Simulation summary

* tetragonal La2NBi (#129), (100) slab, slab thickness = 4.8 Å: r2SCAN surface energy σ 0.75 J m⁻²